Y4SiAs2Se in I-4m2, tetragonal; r2SCAN; shear modulus: 53.4 GPa; Young's modulus: 130 GPa; Poisson ratio: 0.22; density: 5.16 g/cm³; hydrostatic bulk modulus: 78.4 GPa; universal anisotropy index: 0.58
La5As4P in Immm, orthorhombic; r2SCAN+rVV10; shear modulus: 45.5 GPa; Young's modulus: 113 GPa; Poisson ratio: 0.24; density: 5.85 g/cm³; hydrostatic bulk modulus: 72.9 GPa; universal anisotropy index: 0.73